First-principles data

1. 3C-SiC (F4̄3m, cubic), C-site Sn (Sn_{C}), defect charge +2, spin moment 2 μB, concentration 1·10²⁰ cm⁻³, neglecting scattering by free electrons and holes: PBEsol (partly with r2SCAN force constants) + T-matrix and Boltzmann transport (remark: the same calculation in r2SCAN missed its lab check on dopants that give free carriers; the defect's scattering is probably a little low; leaves out scattering by the defect's spin or reorientation; may not be converged in the phonon mesh; rough, as its electronic state depends on the k-points) phonon thermal conductivity at 300 K with defect-induced force-constant changes but no mass difference 196 W/(m·K)
2. rhombohedral BaTiO3 (R3m), interstitial Ni: DFT (r2SCAN) QTAIM charge of the Ni atom with the defect in the +4 charge state 1.25 e, QTAIM charge of the Ni atom with the defect in the +3 charge state 1.19 e, QTAIM charge of the Ni atom with the defect in the +2 charge state 0.96 e, QTAIM charge of the Ni atom with the defect in the +1 charge state 0.73 e, QTAIM charge of the Ni atom with the defect in the 0 charge state 0.45 e
3. gas-phase insertion NbH3Cp2 + SiCl2 → NbH2(SiHCl2)Cp2: r2SCAN-D4//ωB97X-D3(BJ) (remark: the same calculation in ωB97M-V missed its lab check on transition metals' reaction enthalpies) H(products) − H(reactants) at 298 K -230.1 kJ/mol
4. normal Si-O bond in the near-interface region of SiO₂ on the polar faces of 4H-SiC (interface model 4), 1.4 Å into the amorphous SiO2 from interface 1, the Si face, (0001), of 4H-SiC against SiO2, total charge 0, reaction: Si-O + H2O → Si-OH + H-O: RPBE (remark: one path at one site in one model; not checked against measurements) initial-state energy, EIS, with the lone neutral site and H₂O in the gas phase as the energy zero 0.32 eV, apparent reaction barrier measured from the isolated neutral site and gaseous H₂O 1.91 eV, relative energy of the final state (zero: separated neutral site and H₂O gas molecule) 1.40 eV